| formula | space group | system | method | remark | result |
|---|---|---|---|---|---|
| CsS<sub>2</sub>Y | R-3m | - | r2SCAN | - | lattice parameter a 4.088 angstrom; unit-cell edge length c 24.18 angstrom; density 4.071 g cm⁻³; average distance from each atom to its closest neighbor 2.955 angstrom |
| CdSSe<sub>4</sub>Zn<sub>4</sub> | R3m | - | MACE-MPA-0 (machine-learned potential) | - | elastic stiffness constant C<sub>44</sub> 18.35 GPa; isotropic Poisson ratio (VRH) 0.315; aggregate compressional wave velocity V<sub>P</sub> 4.104 km s⁻¹; polycrystalline transverse sound velocity 2.132 km s⁻¹; θ<sub>D</sub> from the mean sound velocity 245.7 K |
| YZrTe | P4/nmm | - | PBEsol | - | minimum optical phonon frequency ω<sub>min</sub> at the Γ point (imaginary modes negative) 87.02 cm⁻¹; phonon-limited in-plane resistivity ρ<sub>ab</sub> at 300 K 17.87 μΩ-cm; phonon-limited electrical resistivity ρ<sub>c</sub> at 300 K 67.31 μΩ-cm; electron-phonon mass enhancement parameter λ 0.268; electron MFP at 300 K 8.914 nm |
| AlGaNP | R3m | (0001) biaxial strain, ε = -1% | MACE-MPA-0 (machine-learned potential) | - | E<sub>strained</sub> − E<sub>unstrained</sub> 1.791 meV atom⁻¹; average in-plane stress (σ<sub>xx</sub> + σ<sub>yy</sub>)/2 (tensile > 0) -1.820 GPa |
| InAlS2 | C2/m | - | PBEsol | - | formation energy per atom -0.80 eV per atom |
| As<sub>2</sub>BaCrNi | I-4m2 | - | PET-OMat-S (machine-learned potential) | - | atomic volume 21.0 Å3/atom |
| Ga<sub>3</sub>InP<sub>4</sub> | Pm | 1.5 GPa | HSE06 | - | computed energy gap 1.90 eV |
| K<sub>2</sub>LaO<sub>4</sub>Y | P2/m | - | HSE06 | - | atomic volume 17.3 Å3/atom |
| LaInSi2 | P-3m1 | - | r2SCAN+SOC | - | mean density of states in a window of roughly ±0.4 eV centred on E<sub>F</sub> 0.314 states/eV per atom |
| AuPd5As | P4/mmm | - | HSE06 | - | computed energy gap 0.00 eV |
| CaCoFeP<sub>2</sub> | I-4m2 | - | HSE06 | - | minimum optical phonon frequency ω<sub>min</sub> at the Γ point (imaginary modes negative) 219.2 cm⁻¹ |
| BrClH<sub>2</sub>O<sub>2</sub>PbSr | Cm | - | r2SCAN | - | minimum optical phonon frequency ω<sub>min</sub> at the Γ point (imaginary modes negative) 51.50 cm⁻¹; mean electronic dielectric constant ε<sub>∞</sub> 3.530; directionally averaged long-wavelength refractive index 1.879 |
| Ca<sub>2</sub>Pb<sub>3</sub>SnTe<sub>6</sub> | C2 | - | r2SCAN | doubtful | CBM effective mass 0.16 m₀ |
| AgGaSr<sub>2</sub> | Fm-3m | - | revTPSS | - | formation energy per atom -0.23 eV per atom |
| CaO<sub>8</sub>PdV<sub>2</sub> | P-3 | - | HSE06 | - | computed direct band gap 3.517 eV |
| Cu<sub>3</sub>Ir<sub>4</sub> | R3 | - | SevenNet-0 (machine-learned potential) | - | atomic volume 13.6 Å3/atom |